Simulation summary

At the r²SCAN level, RbIO3 (space group I-43m) shows a dimensionless Fröhlich parameter α (electrons) of 3.48, an electron Fröhlich polaron binding energy E_pol of 105.3 meV, a Fröhlich hole–LO-phonon coupling constant α of 3.00, a binding energy of the large hole polaron of 90.3 meV, a clamped-ion dielectric constant ε∞ for polaron modeling of 3.32 and an ε_static (polaron model input) of 8.3.
At the r²SCAN level, Rb2HfTeO6 (space group Fm-3m) shows a dimensionless Fröhlich parameter α (electrons) of 1.74, an electron Fröhlich polaron binding energy E_pol of 127.4 meV, a Fröhlich hole–LO-phonon coupling constant α of 3.86, a binding energy of the large hole polaron of 291.5 meV, a clamped-ion dielectric constant ε∞ for polaron modeling of 4.10 and an ε_static (polaron model input) of 17.9.
According to r2SCAN+rVV10, portlandite (Ca(OH)2) has a dimensionless Fröhlich parameter α (electrons) of 2.66, an electron Fröhlich polaron binding energy E_pol of 190.0 meV, a Fröhlich hole–LO-phonon coupling constant α of 5.46, a binding energy of the large hole polaron of 406.1 meV, an ε_static (polaron model input) of 9.2 and a mean LO-phonon energy ELO of 69 meV.